{"compound": "BaPd3Te2", "space_group": "C2/m, #12", "method": "r2SCAN meta-GGA", "L* (CIELAB colour)": 64, "redness (a*)": -6, "b*": -2, "metric chroma C*ab": 6}
{"compound": "Sr3Ni4Ir2As6", "space_group": "Immm, #71", "method": "r2SCAN meta-GGA", "L* (CIELAB colour)": 72, "redness (a*)": 0.00, "b*": 11, "metric chroma C*ab": 11}